First-principles data

[r2SCAN meta-GGA] Ti4Ta2Nb2Mo (space group P-1): 3d-projected electron count per Ti site in the occupied bands = 2.8, occupied Ti 3d band centre relative to EF = -1.29 eV, 5d-projected electron count per Ta site in the occupied bands = 4.1, occupied Ta 5d band centre relative to EF = -1.76 eV, 4d-projected electron count per Nb site in the occupied bands = 4.4, occupied Nb 4d band centre relative to EF = -1.61 eV
[r²SCAN+rVV10] RbLiPbO2 (space group C2/m, monoclinic): 4p-projected electron count per Rb site in the occupied bands = 5.9, band center ε_4p − E_VBM of occupied Rb states = -10.12 eV, 6s-projected electron count per Pb site in the occupied bands = 1.6, band center ε_6s − E_VBM of occupied Pb states = -6.10 eV, 6p-projected electron count per Pb site in the occupied bands = 1.4, band center ε_6p − E_VBM of occupied Pb states = -1.95 eV